First-principles data

monoclinic Hf0.5Zr0.5O2 (P21/c) alloyed with Sn at 6.25% of the metal sites, film constrained in plane to the (001) net of the polar phase, biaxially strained by 0%, own lowest-energy orientation, alloy modeled by one Hf15Zr15Sn2O64 SQS by r²SCAN+rVV10 => mean Bader charge of Sn 2.61 e, mean Bader charge of Hf 2.72 e, mean Bader charge of Zr 2.68 e, mean Bader charge of O -1.35 e